{"compound": "Tl3CrO4", "space_group": "P21", "system": "bands: r2scan", "method": "r²SCAN", "bandwidth W of the frontier d states [eV]": 0.44, "dominant hopping parameter t for the frontier d bands [eV]": 0.055, "dimensionality of the strong-hopping network": 1, "spread of the on-site energies of the frontier d orbitals [eV]": 0.03}
{"compound": "elpasolite-type Cs2KAgF6", "system": "bands: r2scan", "method": "r²SCAN", "bandwidth W of the frontier d states [eV]": 0.24, "dominant hopping parameter t for the frontier d bands [eV]": 0.029, "spread of the on-site energies of the frontier d orbitals [eV]": 0.00}
{"compound": "Li3CrF6", "space_group": "P-31c", "method": "GGA-PBEsol", "bandwidth W of the frontier d states [eV]": 0.11, "dominant hopping parameter t for the frontier d bands [eV]": 0.014, "spread of the on-site energies of the frontier d orbitals [eV]": 0.01}
{"compound": "Li2TcO3", "space_group": "C2/m", "method": "GGA-PBEsol", "bandwidth W of the frontier d states [eV]": 1.49, "dominant hopping parameter t for the frontier d bands [eV]": 0.424, "spread of the on-site energies of the frontier d orbitals [eV]": 0.13}
{"compound": "ScMoF6", "space_group": "R-3", "system": "bands: r2scan", "method": "r²SCAN", "bandwidth W of the frontier d states [eV]": 0.27, "dominant hopping parameter t for the frontier d bands [eV]": 0.030, "spread of the on-site energies of the frontier d orbitals [eV]": 0.01}
{"compound": "zircon-type TbCrO4", "system": "bands: r2scan", "method": "r²SCAN", "bandwidth W of the frontier d states [eV]": 1.05, "dominant hopping parameter t for the frontier d bands [eV]": 0.085, "dimensionality of the strong-hopping network": 3, "spread of the on-site energies of the frontier d orbitals [eV]": 0.04}
{"compound": "V4SeS8I4", "space_group": "P4/nmm", "system": "bands: r2scan", "method": "r²SCAN", "bandwidth W of the frontier d states [eV]": 0.72, "dominant hopping parameter t for the frontier d bands [eV]": 0.125, "dimensionality of the strong-hopping network": 2, "spread of the on-site energies of the frontier d orbitals [eV]": 0.00}
{"compound": "Cs12Ag6F19", "space_group": "P1", "system": "bands: r2scan", "method": "r²SCAN", "bandwidth W of the frontier d states [eV]": 0.09, "dominant hopping parameter t for the frontier d bands [eV]": 0.012, "spread of the on-site energies of the frontier d orbitals [eV]": 0.00}
{"compound": "Sr2CoO2Cl2", "space_group": "I4/mmm", "system": "bands: r2scan", "method": "r²SCAN", "bandwidth W of the frontier d states [eV]": 4.91, "dominant hopping parameter t for the frontier d bands [eV]": 0.382, "spread of the on-site energies of the frontier d orbitals [eV]": 2.29}
{"compound": "rutile-type PdF2", "space_group": "P42/mnm", "system": "bands: r2scan", "method": "r²SCAN", "bandwidth W of the frontier d states [eV]": 3.33, "dominant hopping parameter t for the frontier d bands [eV]": 0.321, "spread of the on-site energies of the frontier d orbitals [eV]": 1.74}
{"compound": "AgSe2O5", "space_group": "C2/c", "method": "GGA-PBEsol", "bandwidth W of the frontier d states [eV]": 1.39, "dominant hopping parameter t for the frontier d bands [eV]": 0.171, "spread of the on-site energies of the frontier d orbitals [eV]": 0.00}
{"compound": "Sr2ZrNbO6", "space_group": "P21/c", "system": "bands: r2scan", "method": "r²SCAN", "bandwidth W of the frontier d states [eV]": 1.70, "dominant hopping parameter t for the frontier d bands [eV]": 0.201, "dimensionality of the strong-hopping network": 3, "spread of the on-site energies of the frontier d orbitals [eV]": 0.11}
{"compound": "CdI2-type CoBr2", "system": "bands: r2scan", "method": "r²SCAN", "bandwidth W of the frontier d states [eV]": 2.07, "dominant hopping parameter t for the frontier d bands [eV]": 0.160, "spread of the on-site energies of the frontier d orbitals [eV]": 1.51}
{"compound": "Ba2NiTeO6", "space_group": "R-3m", "system": "bands: r2scan", "method": "r²SCAN", "bandwidth W of the frontier d states [eV]": 0.97, "dominant hopping parameter t for the frontier d bands [eV]": 0.135, "spread of the on-site energies of the frontier d orbitals [eV]": 0.00}
{"compound": "Li2GaCrO4", "space_group": "P2/c", "method": "GGA-PBEsol", "bandwidth W of the frontier d states [eV]": 1.02, "dominant hopping parameter t for the frontier d bands [eV]": 0.294, "spread of the on-site energies of the frontier d orbitals [eV]": 0.09}
{"compound": "CrO(SO4)", "space_group": "C2/c", "method": "GGA-PBEsol", "bandwidth W of the frontier d states [eV]": 2.65, "dominant hopping parameter t for the frontier d bands [eV]": 0.531, "spread of the on-site energies of the frontier d orbitals [eV]": 1.65}
{"compound": "CsNi2F6", "space_group": "Fd-3m", "method": "GGA-PBEsol", "bandwidth W of the frontier d states [eV]": 2.70, "dominant hopping parameter t for the frontier d bands [eV]": 0.355, "spread of the on-site energies of the frontier d orbitals [eV]": 1.25}
{"compound": "VF2", "space_group": "I41/amd", "system": "bands: r2scan", "method": "r²SCAN", "bandwidth W of the frontier d states [eV]": 1.50, "dominant hopping parameter t for the frontier d bands [eV]": 0.219, "spread of the on-site energies of the frontier d orbitals [eV]": 0.08}
{"compound": "Rb2KCoF6", "space_group": "Immm", "system": "bands: r2scan", "method": "r²SCAN", "bandwidth W of the frontier d states [eV]": 2.79, "dominant hopping parameter t for the frontier d bands [eV]": 0.019, "spread of the on-site energies of the frontier d orbitals [eV]": 2.65}
{"compound": "Na2CuF4", "space_group": "P21/c", "system": "bands: r2scan", "method": "r²SCAN", "bandwidth W of the frontier d states [eV]": 0.20, "dominant hopping parameter t for the frontier d bands [eV]": 0.019, "spread of the on-site energies of the frontier d orbitals [eV]": 0.00}
{"compound": "YCrO4", "space_group": "I41/amd", "method": "GGA-PBEsol", "bandwidth W of the frontier d states [eV]": 1.09, "dominant hopping parameter t for the frontier d bands [eV]": 0.088, "spread of the on-site energies of the frontier d orbitals [eV]": 0.04}
{"compound": "BaNi2F6", "space_group": "Fm-3m", "method": "GGA-PBEsol", "bandwidth W of the frontier d states [eV]": 2.42, "dominant hopping parameter t for the frontier d bands [eV]": 0.335, "spread of the on-site energies of the frontier d orbitals [eV]": 0.83}
{"compound": "Ca2FeSbO6", "space_group": "P21/c", "method": "GGA-PBEsol", "bandwidth W of the frontier d states [eV]": 2.11, "dominant hopping parameter t for the frontier d bands [eV]": 0.164, "spread of the on-site energies of the frontier d orbitals [eV]": 1.24}
{"compound": "VBr2", "space_group": "P-3m1", "system": "bands: r2scan", "method": "r²SCAN", "bandwidth W of the frontier d states [eV]": 1.18, "dominant hopping parameter t for the frontier d bands [eV]": 0.208, "spread of the on-site energies of the frontier d orbitals [eV]": 0.23}